Simulation summary

According to MACE-MPA-0+D3(BJ) (machine-learned potential), KLaHf2O6 in I-42m, No. 121 (remark: without LO-TO splitting) has a top zone-centre optical mode of 769 cm-1.
At the DFT (r2SCAN) level, TaPbSe2 in P-6m2, No. 187 (remark: without LO-TO splitting) shows a top zone-centre optical mode of 275 cm-1.